Computed values

At the DFT-PBEsol level, a neutral Pt vacancy in tetragonal PtAu (P4/mmm) (supercell size: 32 atoms, chemical potential limit: Pt-rich) shows a formation energy E$_f$ of 0.72 eV. At the WC level, neutral Te on the Sb site (site 2 of 3) in monoclinic BiSb$_3$SeTe$_5$ (Cm) (30-atom cell, μ$_i$ = μ$_i$(pure element)) (remark: doubtful: it includes the strain energy of another functional's geometry) shows a formation energy E$_f$ of 0.79 eV. According to SevenNet-0 (machine-learned potential), a neutral Hf vacancy in tetragonal Co$_2$HfSi$_2$ (I4/mmm) (-1.5% biaxial strain in the (001) plane of the ordered structure, 25-atom supercell, referenced to the pure elements) has a formation energy E$_f$ of 3.53 eV. According to DFT-PBEsol, a neutral Ge vacancy in rhombohedral Mg$_2$GeSiO$_6$ (R3) (40-atom cell, μ$_i$ = μ$_i$(pure element)) has a formation energy E$_f$ of 10.77 eV.